Calculated properties

r2SCAN+rVV10 run on K2Pb2O3 (I213) finished: shear modulus G = 17 GPa, elastic modulus (E) = 43 GPa
DFT (r2SCAN) run on D019 LaAl3 finished: shear modulus G = 42 GPa, elastic modulus (E) = 103 GPa
DFT (r2SCAN) run on CaTi2SnO6 (P21/m), NM calculation finished: shear modulus G = 75.6 GPa, elastic modulus (E) = 198 GPa
r2SCAN+rVV10 run on Al2CTe (I-42d) finished: shear modulus G = 60 GPa, elastic modulus (E) = 148 GPa
DFT (r2SCAN) run on SrAuZn2Ge (I4mm) finished: shear modulus G = 34 GPa, elastic modulus (E) = 89 GPa
r2SCAN+rVV10 run on MgZn2Te3 (Cc) finished: shear modulus G = 20 GPa, elastic modulus (E) = 52 GPa